Simulation summary

- a vacancy of S beside a vacancy of S across the layer in free-standing monolayer 2H-MoS2: r2SCAN+rVV10 (remark: not checked against measurements) Eb (neutral defects, positive if bound) 0.09 eV
- m-HfO2(-111) fluorinated to 18.3 F per nm², ligand transfer F* + BCl3 → Cl* + BFCl2, which hands Cl to a top Hf atom (originally bonded to 5 F and 3 O), 1.31 nm² cell: RPBE//r2SCAN+rVV10 (remark: r2SCAN+rVV10 missed its lab check on barriers; a lower path may exist; a surface atom is also pulled from its site; the starting site has a lower form; the surface is metastable, as it has a lower form) energy barrier from the adsorbed state 0.50 eV, TS energy relative to separated reactants 0.84 eV, reverse activation barrier relative to the adsorbed products 1.13 eV
- CH2NH2* dissociation into CH2* and NH2* on Ru(10-15): rev-vdW-DF2 C–N distance in the transition state, breaking bond 2.08 Å, transition-state imaginary-mode wavenumber with immobile slab atoms, sign dropped 439 cm⁻¹, Bader charge on the adsorbate in the transition state (net) -0.37 e, ZPVE correction to the forward barrier height -0.13 eV
- amorphous In-Ga-Zn oxide (In:Ga:Zn = 2:1:1), O atom (bonded to 4 In; 3.29 Å from the defect) at an O vacancy holding one H (charge -1; as H on metal; the missing O was bonded to 3 In and 1 Ga; nearest metals In at 1.8 Å, In at 2.4 Å, Ga at 2.6 Å, In at 3.5 Å and In at 3.6 Å): HSE06 on r2SCAN geometries (remark: such values missed their lab check; a learned potential made the glass; it may ionize in a larger cell; metals trap two of the electrons, and in HSE06 such forms are almost never as stable as charge +1; includes a lasting rearrangement of the glass) oxygen-17 quadrupolar coupling C_Q 1.66 MHz
- TiC (Fm-3m), decohesion between adjacent (111) planes, cut between atomic planes 1.25 Å apart, with C outermost on one side and Ti on the other: r2SCAN (remark: r2SCAN probably overstates the clean faces' magnetism) cleavage stress σ at an opening of 1.05 Å (unrelaxed) 68.6 GPa, cleavage stress σ at an opening of 1.4 Å (unrelaxed) 49.9 GPa, cleavage stress σ at an opening of 1.9 Å (unrelaxed) 24.6 GPa, cleavage stress σ at an opening of 2.6 Å (unrelaxed) 6.56 GPa, cleavage stress σ at an opening of 3.6 Å (unrelaxed) 1.69 GPa
- the reaction Al(CH3CH(CH2)CH3)3F* → Al(CH3CH(CH2)CH3)3* + F* on Al-terminated γ-TiAl(110): harmonic transition-state theory on optB88-vdW//rev-vdW-DF2 (remark: the same calculation in rev-vdW-DF2 missed its lab check on barriers; only an estimate, as no saddle converged) 200 °C forward rate constant, log10(k/s⁻¹) 1.2, 300 °C forward rate constant, log10(k/s⁻¹) 3.3, 400 °C forward rate constant, log10(k/s⁻¹) 4.7, base-10 logarithm of the per-site reverse rate constant in s⁻¹ at 300 °C and unit coverages 11.1
- electron-impact dissociative attachment of CoClBr gas forming CoBr and Cl⁻: PBE0-D3(BJ)//ωB97X-D3(BJ) (remark: not checked against measurements) Eth (thermochemical, 0 K) 0.67 eV
- Li2BaMg2Ge2 (R-3m), r2SCAN structure: r2SCAN + Boltzmann transport with a constant relaxation time (remark: this method missed its lab check on Hall coefficients for a constant mean free path; its Fermi surface is small, so slight doping could change this greatly) ordinary Hall coefficient for B ∥ a and ωcτ ≪ 1 at 295 K (RH < 0 for electrons) -131 ×10⁻¹⁰ m³/C, low-field ordinary Hall coefficient RH at 295 K for B ∥ c 202 ×10⁻¹⁰ m³/C, ordinary Hall coefficient R0 in the weak-field limit at 295 K, averaged over directions (negative for electron-like carriers) -20.3 ×10⁻¹⁰ m³/C
- low-density amorphous InGaZnO4 (5.53 g/cm³), O atom (bonded to 1 In and 2 Ga at 1.84 to 2.15 Å), defect-free, quenched sample 6: LAK on r2SCAN geometries (remark: such values missed their lab check; a learned potential made the glass) oxygen-17 quadrupolar coupling C_Q 5.45 MHz
- WSi2 (I4/mmm), cobalt incorporated on the silicon sublattice: PBEsol on r2SCAN geometries (remark: not checked against measurements; may not be converged with the cell's size; the lone guest isn't fully relaxed) Co impurity formation energy, referenced to bulk Co and bulk Si 2.06 eV
- gas-phase reaction [Sr(OH)2]2 → 2 Sr(OH)2: ωB97M(2)//PBE0-D3(BJ) (remark: not checked against measurements) Δ_dissH(298 K) 253.3 kJ/mol
- TaN (P-6m2), bound B–vacancy pair, with the vacancy on the Ta site,: PBEsol on rescaled r2SCAN geometries (remark: not checked against measurements) log₁₀(N_vac/N_host) for a trapped B fraction of 0.5 at T = 100 °C -51.4, log₁₀(N_vac/N_host) for a trapped B fraction of 0.5 at T = 400 °C -29.0, log₁₀(N_vac/N_host) for a trapped B fraction of 0.5 at T = 800 °C -18.6
- YAl3N4 (Cm), iron incorporated on the yttrium sublattice, an ordered alloy: HSE06 nearest-neighbour distance dNN of Fe (neighbour: N), charge +1 1.83 Å, Fe displacement from the ideal lattice site, charge state +1 0.04 Å, nearest-neighbour distance dNN of Fe (neighbour: N), charge 0 1.92 Å, Fe displacement from the ideal lattice site, charge state 0 0.04 Å, nearest-neighbour distance dNN of Fe (neighbour: N), charge -1 2.00 Å, Fe displacement from the ideal lattice site, charge state -1 0.06 Å
- AlN(0001), with NH2 on three in four of the top Al atoms and NH3 on the rest, tetraisopropoxohafnium adsorbed, 1.00 nm² cell, gas at 10 Pa: transition-state theory on optB88-vdW//r2SCAN+rVV10 (remark: not checked against measurements; crowded by its periodic images; the polar slab has an unscreened field) lg θeq for molecular adsorption at 250 °C, with no reactions considered -2.0
- gas-phase reaction ScEt3 → ScEt2 + Et: r2SCAN-D4//PBE0-D3(BJ) (remark: not checked against measurements) bond dissociation enthalpy at 298 K 267.4 kJ/mol
- P42/nmc tetragonal ZrO2 containing 6.25% cerium on the metal sites, clamped to the polar phase's (111) plane at -3% biaxial strain, in its own lowest orientation, one quasi-random Zr30Ce2O64 cell: r2SCAN+rVV10 (remark: the tetragonal cell is distorted, and is tetragonal only on average) crystal volume per cation-sublattice site 34.87 Å³, mean biaxial stress (tension positive) 0.0 GPa
- amorphous In-Ga-Zn oxide (In:Ga:Zn = 4:1:1), O atom (bonded to 3 In; 3.11 Å from the defect) at an O vacancy (charge 0; the missing O was bonded to 3 In and 1 Zn; nearest metals Zn at 1.9 Å, In at 2.0 Å, In at 2.1 Å, In at 2.3 Å and In at 3.7 Å): r2SCAN (remark: not checked against measurements; a learned potential made the glass; it may ionize in a larger cell; with the core hole its sign may differ) initial-state chemical shift of the O 1s binding energy from its mean in the defect-free film -0.24 eV, ΔEB(O 1s, initial state) with respect to the same site in the defect-free cell 0.18 eV
- the reaction Ir(C2H4)2Cp(g) + 1/4 CH3OH(g) → Ir(s) + CpH(g) + 2 C2H4(g) + 1/4 CO(g): ωB97M(2) with measured sublimation enthalpies (remark: the same calculation in ωB97M-V missed its lab check) reaction enthalpy at 298 K 1.14 eV
- bare TiN (100) substrate, surface Ti atom (bonded to 5 N, and to O of the adsorbate; 0.1 Å below the adsorbate-free surface's top heavy atom) beside intact adsorbed AlMe2(OiPr), coverage 0.86 per nm²: PBEsol ΔSCF on r2SCAN+rVV10 geometries (remark: its lab check passed, but had no case like this) titanium 2p3/2 core-electron binding energy shift (ΔCEBE) from the same level in the substrate 0.16 eV
- the reaction HCN* → CH* + N* on Si-terminated tetragonal MoSi2(112) precovered with 16.9 Si per nm², 1.24 nm² cell: r2SCAN+rVV10//rev-vdW-DF2 (remark: the same calculation in rev-vdW-DF2 missed its lab check on clean surfaces' barriers; the surface itself rearranges; the layer rearranges into a lower form than its reference; the layer has a lower arrangement that the search missed; the barrier may be too high, as the path starts above the reactants' lowest state; counts from the reactant's rearranged layer; the top may be too high, as its layer is in a higher form than the reactant's) Ea from the adsorbed reactant 1.30 eV, reverse activation barrier from the separately adsorbed products 1.75 eV
- an O vacancy near the interface of amorphous HfO2 on amorphous In2O3, 6.5 Å into the amorphous In2O3 from interface 1, at a site bonded to 4 In: r2SCAN (remark: one site in one model; shallow levels aren't counted; a lower structure may be missing) stable charge state across the a-In2O3 band gap 2 e
- melt-quenched TaN thin film on bcc Mo(110), layer of 45 atoms per nm², mean of 2 samples, 112 Å² surface cell: r2SCAN + Boltzmann transport (remark: this method missed its lab check; a learned potential made the layer) non-specularity 1 − p of electron scattering (0 if specular) 0.745, (ρ_film − ρ0)·t/2 for a thick film with two identical surfaces, averaged over current directions 7.85 μΩ cm nm, (ρ − ρ_bulk)·d per surface of a thick film, current parallel to [001] 9.06 μΩ cm nm, (ρ − ρ_bulk)·d per surface of a thick film, current parallel to [1-10] 6.63 μΩ cm nm
- the gas-phase reaction MoF5(OtBu) → MoF5 + OtBu: a collision-limit estimate on ωB97M-V//PBE0-D3(BJ) (remark: not checked against measurements; unsure, as CCSD(T) disagrees) upper bound on log10(k∞/s⁻¹) at 200 °C -9.2, upper bound on log10(k∞/s⁻¹) at 300 °C -4.2, upper bound on log10(k∞/s⁻¹) at 400 °C -0.7
- gas-phase DEA channel ReO2(OH) + e⁻ → ReO2 + OH⁻: CCSD(T)//ωB97X-D3(BJ) (remark: not checked against measurements; some of this molecule's thresholds have a large triples correction) Eth (thermochemical, 0 K) 3.44 eV